Computed values

| Formula | Symmetry | Functional | Result |
|---|---|---|---|
| MnRu6V5 | Cmmm, no. 65 | r²SCAN | EFG Vzz (Mn) 0.43 ×10²¹ V/m²; ηQ(Mn) 0.95; magnitude of CQ(Mn) 3.46 MHz; maximum manganese nuclear quadrupole resonance (NQR) frequency 0.924 MHz |
| Ag2NiPt5 | I4/mmm, no. 139 | r²SCAN | saturation magnetization 0.19 T; spin polarization ratio at the Fermi level -6 % |